Simulation summary

Crystal	Symmetry	System	Functional	Remark	Result
Tc₃N	P6₃22, no. 182	-	r2SCAN meta-GGA	-	volume 12.2 Å^3/atom
Pd5Hg	Cm	(001) surface, slab: large	RPBE	relaxed again to a volume 12% larger than its try's	DFT (RPBE) adsorption energy for H* -0.13 eV; DFT (RPBE) adsorption energy for S* -0.30 eV; ΔE_H* − ΔE_S* (RPBE) 0.18 eV
Ca₂Pt	Pnma, no. 62	-	r2SCAN meta-GGA	-	B0 49 GPa
HfGe₇O₁₆	Fmmm, no. 69	-	r2SCAN meta-GGA	-	r2SCAN-calculated ε_inf 4.15
Na2Cu2MgZnTe4	P21/m	-	HSE06 with spin-orbit coupling	-	calculated energy band gap 1.18 eV
Ba₇Ca₈SnO₁₆	Pmc2₁, no. 26	-	r2SCAN0	-	calculated energy band gap 4.14 eV
TbMgPd(11-20) surface	P-62m, no. 189	-	r2SCAN meta-GGA	-	surface energy 1.07 J/m²
Cu₂ReCl₆	P-3, no. 147	-	r2SCAN meta-GGA	-	ΔEf -0.75 eV/atom
Mn₃Fe₃Si₂(11-20) surface	R3m, no. 160	-	r2SCAN meta-GGA	-	r²SCAN ΔE_ads(O) -1.20 eV; r²SCAN ΔE_ads(N) -0.88 eV; r²SCAN adsorption energy difference ΔE_N* − ΔE_O* 0.33 eV
KCu₂GeSe₄	I-42m, no. 121	-	r2SCAN+rVV10	-	volume 23.0 Å^3/atom
SrLa₇Al₈O₂₄(10-14) surface	Pm-3m, no. 221	-	r2SCAN meta-GGA	-	surface energy 1.59 J/m²
BaLa₂Ga₅	R-3m, no. 166	-	r2SCAN+rVV10	-	ΔEf -0.73 eV/atom